| compound | space group | case | functional | result |
|---|---|---|---|---|
| orthorhombic Al5Cu3Sr | Pnma, no. 62 | - | r2SCAN | cell volume per atom 17 Å³ per atom |
| defect chalcopyrite cadmium gallium telluride | - | (102)-oriented surface | r2SCAN+rVV10 | surface energy per unit area 0.5 J m-2 |
| CuGa2AsTe2 | I-4m2 | (001) surface | r2SCAN+rVV10 | IP 4.7 eV |
| orthorhombic AlTmSi | Cmcm, no. 63 | (130)-oriented surface | r2SCAN | surface energy per unit area 1.1 J m-2 |